Simulation summary

LaRhAuSn₂ (space group P4/nmm) / r2SCAN / field gradient Vzz (La): 3.94 ×10²¹ V/m² / field gradient's asymmetry (La): 0.00 / quadrupole coupling size (La): 19.6 MHz / highest NQR line (La): 4.21 MHz / field gradient Vzz (Rh): -0.56 ×10²¹ V/m² / field gradient's asymmetry (Rh): 0.00
BaScTe3 (space group Pnma) / r2SCAN+rVV10 / field gradient Vzz (Ba): -1.22 ×10²¹ V/m² / field gradient's asymmetry (Ba): 0.64 / quadrupole coupling size (Ba): 6.95 MHz / highest NQR line (Ba): 3.70 MHz / field gradient Vzz (Sc): -1.38 ×10²¹ V/m² / field gradient's asymmetry (Sc): 0.63
yttrium diselenide (space group Immm) / r2SCAN+rVV10 / field gradient Vzz (Y): 1.44 ×10²¹ V/m² / field gradient's asymmetry (Y): 0.56
Sc₃GaTe₂ (space group C2/m) / r2SCAN / field gradient Vzz (Ga): -0.94 ×10²¹ V/m² / field gradient's asymmetry (Ga): 0.18 / quadrupole coupling size (Ga): 3.89 MHz / highest NQR line (Ga): 1.95 MHz
Sc₂Zn₂In (space group P4/mbm) / r2SCAN / field gradient Vzz (Sc): -3.25 ×10²¹ V/m² / field gradient's asymmetry (Sc): 0.36 / quadrupole coupling size (Sc): 17.3 MHz / highest NQR line (Sc): 3.66 MHz / field gradient Vzz (Zn): 3.33 ×10²¹ V/m² / field gradient's asymmetry (Zn): 0.16
MnVS4 (space group P2/m) / r2SCAN+rVV10 / field gradient Vzz (Mn): 1.98 ×10²¹ V/m² / field gradient's asymmetry (Mn): 0.03 / quadrupole coupling size (Mn): 15.8 MHz / highest NQR line (Mn): 4.74 MHz / field gradient Vzz (V): 4.34 ×10²¹ V/m² / field gradient's asymmetry (V): 0.39
Ag₆OF₄ (space group Cc) / r2SCAN / field gradient Vzz (O): -8.61 ×10²¹ V/m² / field gradient's asymmetry (O): 0.86 / quadrupole coupling size (O): 5.33 MHz / highest NQR line (O): 1.44 MHz
U₂Co₃Si (space group P6₃/mmc) / r2SCAN / field gradient Vzz (Co): -2.84 ×10²¹ V/m² / field gradient's asymmetry (Co): 0.42 / quadrupole coupling size (Co): 28.8 MHz / highest NQR line (Co): 6.07 MHz / field gradient Vzz (Si): -0.81 ×10²¹ V/m² / field gradient's asymmetry (Si): 0.00
SrLaCuSe2S (space group Cmcm) / r2SCAN+rVV10 / field gradient Vzz (Sr): -2.96 ×10²¹ V/m² / field gradient's asymmetry (Sr): 0.75 / quadrupole coupling size (Sr): 21.8 MHz / highest NQR line (Sr): 3.47 MHz / field gradient Vzz (La): -3.13 ×10²¹ V/m² / field gradient's asymmetry (La): 0.65
Ti₂Fe₃Si (space group P6₃/mmc) / r2SCAN / field gradient Vzz (Si): -2.61 ×10²¹ V/m² / field gradient's asymmetry (Si): 0.00
BaIn₃Sn (space group Imm2) / r2SCAN / field gradient Vzz (Ba): -1.82 ×10²¹ V/m² / field gradient's asymmetry (Ba): 0.71 / quadrupole coupling size (Ba): 10.4 MHz / highest NQR line (Ba): 5.61 MHz / field gradient Vzz (Sn): 1.96 ×10²¹ V/m² / field gradient's asymmetry (Sn): 0.52
Fr₃AmF₈ (space group I4/mmm) / r2SCAN / field gradient Vzz (F): 9.32 ×10²¹ V/m² / field gradient's asymmetry (F): 0.03
Cs₂CdSnSe₄ (space group I4̄2m) / r2SCAN+rVV10 / field gradient Vzz (Sn): -3.96 ×10²¹ V/m² / field gradient's asymmetry (Sn): 0.00 / field gradient Vzz (Se): 29.5 ×10²¹ V/m² / field gradient's asymmetry (Se): 0.66
BaIr₂In₃ (space group Cmcm) / r2SCAN / field gradient Vzz (Ba): -11.0 ×10²¹ V/m² / field gradient's asymmetry (Ba): 0.44 / quadrupole coupling size (Ba): 63.0 MHz / highest NQR line (Ba): 32.5 MHz
La3InSn6 (space group Cmmm) / r2SCAN / field gradient Vzz (In): 7.96 ×10²¹ V/m² / field gradient's asymmetry (In): 0.02 / quadrupole coupling size (In): 149 MHz / highest NQR line (In): 24.8 MHz
CaFe₂Ge₂ (space group C2/m) / r2SCAN / field gradient Vzz (Ca): -0.96 ×10²¹ V/m² / field gradient's asymmetry (Ca): 0.19 / quadrupole coupling size (Ca): 0.946 MHz / highest NQR line (Ca): 0.202 MHz / field gradient Vzz (Fe): -1.01 ×10²¹ V/m² / field gradient's asymmetry (Fe): 0.32
VFeNiPt (space group I-4m2) / r2SCAN / field gradient Vzz (Ni): -2.07 ×10²¹ V/m² / field gradient's asymmetry (Ni): 0.00 / quadrupole coupling size (Ni): 8.11 MHz / highest NQR line (Ni): 4.06 MHz
LaSc₂Zn₃ (space group P4/mmm) / r2SCAN / field gradient Vzz (La): -15.5 ×10²¹ V/m² / field gradient's asymmetry (La): 0.00 / quadrupole coupling size (La): 77.3 MHz / highest NQR line (La): 16.6 MHz / field gradient Vzz (Sc): 0.72 ×10²¹ V/m² / field gradient's asymmetry (Sc): 0.00
Y6SbAs2Se3 (space group C2/m) / r2SCAN+rVV10 / field gradient Vzz (Sb): 1.59 ×10²¹ V/m² / field gradient's asymmetry (Sb): 0.37 / quadrupole coupling size (Sb): 20.9 MHz / highest NQR line (Sb): 6.11 MHz / field gradient Vzz (As): 1.37 ×10²¹ V/m² / field gradient's asymmetry (As): 0.32
Co2PtSe6 (space group C2/m) / r2SCAN+rVV10 / field gradient Vzz (Co): 1.84 ×10²¹ V/m² / field gradient's asymmetry (Co): 0.38 / quadrupole coupling size (Co): 18.6 MHz / highest NQR line (Co): 3.94 MHz
spinel Cu₂GeO₄ / r2SCAN / field gradient Vzz (Cu): -10.1 ×10²¹ V/m² / field gradient's asymmetry (Cu): 0.10 / quadrupole coupling size (Cu): 53.7 MHz / highest NQR line (Cu): 26.9 MHz / field gradient Vzz (Ge): 0.53 ×10²¹ V/m² / field gradient's asymmetry (Ge): 0.01
BaSnS₃ (space group Cmcm) / r2SCAN+rVV10 / field gradient Vzz (Ba): 6.50 ×10²¹ V/m² / field gradient's asymmetry (Ba): 0.14 / quadrupole coupling size (Ba): 37.1 MHz / highest NQR line (Ba): 18.6 MHz / field gradient Vzz (Sn): 1.95 ×10²¹ V/m² / field gradient's asymmetry (Sn): 0.50
Sr₂Pd₃SnGe₄ (space group P4̄m2) / r2SCAN / field gradient Vzz (Sr): 3.10 ×10²¹ V/m² / field gradient's asymmetry (Sr): 0.51 / quadrupole coupling size (Sr): 22.8 MHz / highest NQR line (Sr): 3.72 MHz / field gradient Vzz (Sn): -9.84 ×10²¹ V/m² / field gradient's asymmetry (Sn): 0.00
LaY7O12 (space group I212121) / r2SCAN / field gradient Vzz (La): -17.0 ×10²¹ V/m² / field gradient's asymmetry (La): 0.71 / quadrupole coupling size (La): 84.7 MHz / highest NQR line (La): 17.2 MHz
Mn₂PtGa (space group P4/mmm) / r2SCAN / field gradient Vzz (Mn): -2.89 ×10²¹ V/m² / field gradient's asymmetry (Mn): 0.76 / quadrupole coupling size (Mn): 23.1 MHz / highest NQR line (Mn): 6.35 MHz / field gradient Vzz (Ga): -2.95 ×10²¹ V/m² / field gradient's asymmetry (Ga): 0.00
LaSc₂S₄ (space group Cmcm) / r2SCAN / field gradient Vzz (La): 11.8 ×10²¹ V/m² / field gradient's asymmetry (La): 0.72 / quadrupole coupling size (La): 58.8 MHz / highest NQR line (La): 11.9 MHz / field gradient Vzz (Sc): -0.87 ×10²¹ V/m² / field gradient's asymmetry (Sc): 0.15
PbLuCuSe3 (space group Cmcm) / r2SCAN / field gradient Vzz (Cu): 1.32 ×10²¹ V/m² / field gradient's asymmetry (Cu): 0.47 / quadrupole coupling size (Cu): 7.02 MHz / highest NQR line (Cu): 3.63 MHz
Nb2VSb (space group P42/mmc) / r2SCAN / field gradient Vzz (Nb): -3.27 ×10²¹ V/m² / field gradient's asymmetry (Nb): 0.72 / quadrupole coupling size (Nb): 25.3 MHz / highest NQR line (Nb): 4.03 MHz / field gradient Vzz (V): -1.77 ×10²¹ V/m² / field gradient's asymmetry (V): 0.00
Sc₂FeRu₅Si₂ (space group P4/mbm) / r2SCAN / field gradient Vzz (Sc): -2.60 ×10²¹ V/m² / field gradient's asymmetry (Sc): 0.54 / quadrupole coupling size (Sc): 13.8 MHz / highest NQR line (Sc): 2.87 MHz / field gradient Vzz (Si): 0.63 ×10²¹ V/m² / field gradient's asymmetry (Si): 0.43
Au₄BiSb (space group F4̄3m) / r2SCAN / field gradient Vzz (Bi): 0.00 ×10²¹ V/m² / field gradient Vzz (Sb): 0.00 ×10²¹ V/m²
Na₃USn₂Se₆ (space group C2/m) / r2SCAN+rVV10 / field gradient Vzz (Sn): -0.56 ×10²¹ V/m² / field gradient's asymmetry (Sn): 0.52
KLaSiTe₄ (space group P2₁) / r2SCAN+rVV10 / field gradient Vzz (K): 0.79 ×10²¹ V/m² / field gradient's asymmetry (K): 0.33 / quadrupole coupling size (K): 1.15 MHz / highest NQR line (K): 0.585 MHz / field gradient Vzz (La): -5.59 ×10²¹ V/m² / field gradient's asymmetry (La): 0.27